Crystal & Theory & Remark & Minimum adsorbate–surface Si–Mo distance [angstrom] & Minimum adsorbate–surface H–Mo distance [angstrom] & max. Si-H bond length (adsorbate) [angstrom] & Si-Cl bond length of the adsorbed species [angstrom] \\
\hline
SiH$_{3}$Cl* on Mo(110) & rev-vdW-DF2 & some starts fell apart, so it may be short-lived & 2.50 & 1.82 & 1.76 & 2.07 \\